{"formula": "RbPb2O6I", "sg": "Fm-3m", "xc": "optB88-vdW", "remark": "doubtful: it includes the strain energy of another functional's geometry", "formation energy per atom [eV atom⁻¹]": -0.79}
{"formula": "Hg2ZnTe3", "sg": "Imm2", "xc": "PET-OMat-S (machine-learned potential)", "formation energy per atom [eV atom⁻¹]": -0.26}